First-principles data

With HSE06, we obtain for magnesium mercury zinc telluride (Mg2Hg2ZnTe5) [R3m, no. 160] (remark: doubtful: it includes the strain energy of another functional's geometry) an enthalpy of formation of -0.40 eV/atom.

With LDA, we obtain for lithium tantalum oxide (Li7TaO6) [R3, no. 146] (biaxial ε∥ = +0.5%, (10-10) plane) (remark: doubtful: the differences between the cells may be largely numerical noise or rounding) an electron effective mass of 2.24 m_e.

With PBEsol, we obtain for LiIrSi2O6 [R3] a Voigt–Reuss–Hill shear modulus of 104.4 GPa, a polycrystalline Young's modulus (Hill) of 270.3 GPa, a second-order elastic constant C11 of 411.7 GPa, a second-order elastic constant C12 of 143.3 GPa and a second-order elastic constant C13 of 130.8 GPa.

With rVV10, we obtain for C4H4I2 [P-1] an electron effective mass of 1.37 m_e.